{"formula": "IrCl(CO)3 + CH3CH2I → Ir(C2H5)ClI(CO)3 (gas phase, oxidative addition)", "xc": "ωB97X-D3(BJ)", "atomic charge of Ir in the first reactant from Hirshfeld population analysis [e]": 0.00, "C–I bond length (reacting bond, second reactant) [angstrom]": 2.13, "BO_Mayer(C–I) of the reacting bond in reactant 2": 1.03, "reaction-site C charge in the second reactant from Hirshfeld population analysis [e]": -0.08}
{"formula": "Ir(CH2CHCH2)(CO)2 + SiH4 → IrH(CH2CHCH2)(SiH3)(CO)2 (gas phase, oxidative addition)", "xc": "ωB97X-D3(BJ)", "atomic charge of Ir in the first reactant from Hirshfeld population analysis [e]": 0.00, "Si–H bond length (reacting bond, second reactant) [angstrom]": 1.48, "BO_Mayer(Si–H) of the reacting bond in reactant 2": 0.96, "Hirshfeld charge on Si in the second reactant [e]": 0.29}